Computed values

Formula	Symmetry	System	Functional	Theoretical direct gap Eg,dir [eV]
MgAgP	#129	-	DFT-HSE06	0.192
Ba2ZrTiO6	Fm-3m	-	BLYP	2.248
Mg₂Zn₃S₅	#139	-	B3PW91	2.559
CdAlAsSe	#160	on the lattice of ZnAlAsSe	DFT-HSE06	2.668